DFT results

Pb₂SSe₂Zn (I-4m2) (using the Cd₂ZnSSe₂ cell parameters) was studied in DFT (r2SCAN) (remark: doubtful), where its hole conductivity effective mass (directional harmonic mean) equals 0.523 m_0.
BiCl₃ (bismuth(III) chloride) (Pm-3m) (biaxial ε∥ = -1%, (001) plane) was studied in DFT (PBEsol), where its strain-induced change in total energy equals 2.534 meV per atom and its mean in-plane stress (negative in compression) equals -1.066 GPa.